Crystal, Space group, Case, Method, Remark, Result
Rh2Pt9Au, P4/mmm, "Co substituting for Rh, 1 in 4", r2SCAN, -, lattice constant a 3.924 Å; lattice constant c 11.85 Å; mean distance from the doped site to its 12 nearest neighbours 2.748 Å; change in volume per atom -0.365 %
TiCu2Al3, Pm, "neutral Cu-site vacancy (11-fold site), 24-atom cell, from the pure elements", LDA, doubtful: it includes the strain energy of another functional's geometry, formation energy 1.62 eV
MgRh2, Fd-3m, "Ba at the Mg position, 1 in 8", r2SCAN, doubtful, substitution energy 1.18 eV
Mg2MnNi3(10-10) surface, P6_3/mmc, 12.7 Å film, r2SCAN, -, density of states within about 0.2 eV of the Fermi level 0.511 states/eV per atom; spin polarisation near the Fermi level -26.43 %; largest spin moment on one atom 3.572 μB
calcium titanate-type MgAl2O4, -, "P at the Mg position, 25% P", r2SCAN, -, net spin moment of the cell 1 μB; largest spin moment on one atom 0.259 μB
Sc2PdPt3Zn3, Cm, -, PBEsol, -, formation energy -0.83 eV per atom
Hf2NbVN4, Cm, "(010) surface, 4.7 Å film", r2SCAN, -, density of states within about 0.2 eV of the Fermi level 0.487 states/eV per atom
CaWF6(110) surface, Fm-3m, 8.9 Å film, PBEsol, -, surface energy 0.47 J/m²
MoRu3Al2, P4/mmm, -, LDA, -, density of states within about 0.2 eV of the Fermi level 0.649 states/eV per atom
CaGe3, -, "thin film exposing the (101) face, about 13 Å thick, with Sn for the outermost Ge", PBEsol, -, work function 4.05 eV
RuRh2Pt, I-4m2, "(100) surface, 5.7 Å film", TM, doubtful: it includes the strain energy of another functional's geometry, surface energy 3.04 J/m²
Ba5Pt2In, Fmmm, "Cd at the In position, 1 in 4", PBEsol, -, lattice constant a 11.98 Å; lattice constant b 12.01 Å; lattice constant c 15.75 Å; mean distance from the doped site to its 10 nearest neighbours 3.726 Å; change in volume per atom 0.026 %
Fe2CoGe, F-43m, "Si substituting for Ge, 1 in 8", r2SCAN, -, lattice constant a 5.675 Å; mean distance from the doped site to its 8 nearest neighbours 2.423 Å; change in volume per atom -0.753 %
CaPt2AlSi(100) surface, P4/nmm, 16.5 Å film, PBEsol, -, surface energy 1.23 J/m²
Zr2InN(001) surface, Cmcm, 4.6 Å film, PBEsol, -, surface energy 1.41 J/m²
ZrPt4Hg2Au2, Imm2, -, r2SCAN, -, volume 17.5 Å³ per atom